Within r2SCAN+rVV10, AgSb4Te7 [P-3m1, trigonal] is found to have a calculated VBM–CBM gap of 0.00 eV.
Within r2SCAN, Sc12Ni6Ag [Im-3] is found to have a calculated VBM–CBM gap of 0.00 eV.
Within r2SCAN, Cu5La4Sb8 [P4mm, tetragonal] is found to have a calculated VBM–CBM gap of 0.00 eV.
Within r2SCAN, AlAg5Y6 [Cmmm, orthorhombic] is found to have a calculated VBM–CBM gap of 0.00 eV.